DFT results

PBEsol predicts that cubic perovskite LiEuH3 has a density of states N(E) averaged over approximately EF ± 0.4 eV of 1.096 states/eV per atom, a near-EF spin polarization of 99.54 % and a largest single-site spin moment (m_max) of 6.744 Bohr magnetons.
HSE06 predicts that Zr5TaRu8AlGa in No. 10 has a theoretical bandgap energy of 0.00 eV.